First-principles data

PBEsol predicts that the (100) surface of AgCuPdSn (space group Pmn21) (4.5 Å film) has a density of electronic states g(E) within roughly 0.2 eV on either side of the Fermi level of 0.557 states/eV per atom.
LDA predicts that NiTeSe (space group P3m1, No. 156) has a density of electronic states g(E) within roughly 0.2 eV on either side of the Fermi level of 0.474 states/eV per atom and an average v_F of 5.544 10⁵ m/s.
r2SCAN gives a film, in (001) orientation, of Mg2Ag (about 10 Å thick, with Li for the outermost Mg) (remark: doubtful) a density of electronic states g(E) within roughly 0.2 eV on either side of the Fermi level of 0.325 states/eV per atom.
PBEsol predicts that the (11-20) surface of SnCd2Se2Te (space group P-3m1) (8.3 Å film) (remark: doubtful) has a density of electronic states g(E) within roughly 0.2 eV on either side of the Fermi level of 0.088 states/eV per atom.